Crystal; Symmetry; Method; Result
orthorhombic ordered Co2Ge0.5Si0.5; Pna2_1, no. 33; PBEsol; calculated energy gap 0.00 eV
monoclinic HfTaMoSe6; Pm, no. 6; r2SCAN+rVV10; atomic volume 22.7 Å3/atom
orthorhombic KAgF4; Cmcm, no. 63; HSE06; calculated energy gap 4.17 eV
rhombohedral Ba3B2Se6; R-3c, no. 167; HSE06; calculated energy gap 3.39 eV